Simulation summary

When the reaction HfCpCl3 → C5H4Cl3Hf* + H* (by C-H scission; HfCpCl3 = trichloro(cyclopentadienyl)hafnium) on clean (111) surface of platinum (lateral cell area 1.07 nm², under 10 Pa of gas) is calculated with transition-state theory on rev-vdW-DF2//r²SCAN+rVV10 (remark: this method missed its lab check on sticking probabilities; its electronic state is in doubt; with estimated vibrations), the log10 of the forward rate constant from the adsorbed state (s⁻¹) at 250 °C is 6.5.